H₂* dissociation to 2 H* on TaSi₂(101̄2) (Si-terminated, 11.8 Si/nm² precoverage) (in-plane cell area 1.53 nm²) was studied in harmonic transition-state theory on optB88-vdW//rev-vdW-DF2 (remark: the same calculation in rev-vdW-DF2 missed its lab check on clean surfaces' barriers), where its decadic logarithm of the forward rate coefficient in s⁻¹ at 200 °C equals 4.0, its decadic logarithm of the forward rate coefficient in s⁻¹ at 300 °C equals 5.0, its decadic logarithm of the forward rate coefficient in s⁻¹ at 400 °C equals 5.7, its lg(k_rev/s⁻¹) at 300 °C, site-normalised, unit coverages equals -1.6 and its log10 γ at 300 °C, γ = reaction probability per gas-surface collision equals -6.7.